First-principles data

Formula, Space group, System, Functional, Remark, Solute-vacancy binding energy (positive if they attract) [eV]
TiSi, Pnma, "Li migration by the vacancy mechanism, on Si's site, paired with a vacancy of Si, axes b < c < a", DFT-r2SCAN, not checked against measurements, -0.03
Ti2N, P42/mnm, "vacancy-assisted Y migration, on Ti's site, paired with a vacancy of Ti", PBEsol on r2SCAN geometries, not checked against measurements, 0.37
MoC, P-6m2, "W migration by the vacancy mechanism, on Mo's site, paired with a vacancy of Mo", DFT-r2SCAN, not checked against measurements, 0.00
TaB2, P6/mmm, "vacancy-assisted Y migration, on Ta's site, paired with a vacancy of Ta", optB86b-vdW on r2SCAN geometries, not checked against measurements, 0.00